First-principles data

Zn8RhMg3 (space group R3m) by optB86b-vdW (remark: doubtful) => density of states within about 0.4 eV of the Fermi level 0.232 states/eV per atom